| Compound | Symmetry | Case | Functional | DOS within ~0.4 eV of E_F [states/eV per atom] |
|---|---|---|---|---|
| PdF5 (palladium fluoride) | C2/c, No. 15 | - | rev-vdW-DF2 | 0.883 |
| Zr3Ta2WC6 | P1 | neutral Zr vacancy (site 2 of 3), 36-atom cell | HSE | 0.201 |
| Ti4AlC3 (titanium aluminum carbide) | P63/mmc, No. 194 | hafnium on the titanium site (Hf_Ti) (3-fold site), doped with 12.5% hafnium | HISS | 0.187 |
| intermetallic Ti2NbCo3 | C2/c, No. 15 | - | GGA-PBEsol | 0.842 |
| cubic Laves phase ytterbium dialuminide | - | neutral oxygen in an interstitial position (O_i), supercell of 24 atoms | HISS | 0.386 |
| Zr2Ta2AlC3 (zirconium tantalum aluminum carbide) | P3m1, No. 156 | neutral aluminum-on-tantalum antisite defect (Al_Ta) (site 4 of 4), supercell of 48 atoms | HSE | 0.311 |
| α-elemental tin | - | - | HISS | 0.024 |
| GaV2C MAX phase | - | molybdenum on the vanadium site (Mo_V), 1/16 substitution | r²SCAN | 0.561 |